Computed values

RuZn7 (Fm-3m, No. 225)
functional: PET-OMat-S (machine-learned potential)
GH: 41.51 GPa
Young's modulus (Voigt–Reuss–Hill average): 109.4 GPa
elastic stiffness constant C11: 131.5 GPa
elastic stiffness constant C12: 84.87 GPa
elastic stiffness constant C44: 61.08 GPa
ν (Hill average): 0.318

TlSe-type In0.5Ga0.5Se, +1.6% [110] uniaxial strain
functional: PBEsol
strain energy: 0.721 meV per atom
uniaxial stress (+ tensile, − compressive): 0.584 GPa

Cs2La2SSe3 (P3m1)
functional: optPBE-vdW
volume per atom: 35.7 Å³ per atom

In3Ga4N3As4 (R3m)
functional: r²SCAN
volume per atom: 19.7 Å³ per atom

PdCuIn2 (P-6m2, No. 187)
functional: PBEsol
remark: doubtful
Fermi-surface average of vF: 6.559 10⁵ m/s

Li2CaZrAs4 (P4mm), +1.5% biaxial strain in the (110) plane
functional: LAK
volume per atom: 20.0 Å³ per atom

InPd6Te (P4/mmm)
functional: PET-OMat-S (machine-learned potential)
elastic stiffness constant C44: 42.73 GPa
ν (Hill average): 0.387
vL (polycrystal): 4.084 km/s
transverse sound velocity vt of the polycrystalline aggregate: 1.754 km/s
elastic Debye temperature θD: 230.8 K

Rh4Zn3Sb (I4/mmm, No. 139)
functional: PET-MAD-S 1.6 (machine-learned potential)
minimum optical phonon frequency ω_min at the Γ point (imaginary modes negative): 110.3 1/cm